DFT results

## (101) surface of α-cristobalite SiO₂ with 4.9 Q³ silanols/nm², band of the O-H stretch of weakly hydrogen-bonded OH bonded to Si (the higher in wavenumber of 2 such; 3 modes per cell) at the reacting site before the step Al-O-H* + HfCl4 → Al-O-HfCl3* + HCl (earlier: AlMe3 monomer binds at O-H and loses Me as CH4, then H2O replaces the grafted group's Me with OH, releasing CH4 (twice)), cell area 1.6 nm²
DFT (PBEsol) results
remark: not checked against measurements; rough, from few k-points
IR intensity per cell summed over both in-plane directions: 910 km/mol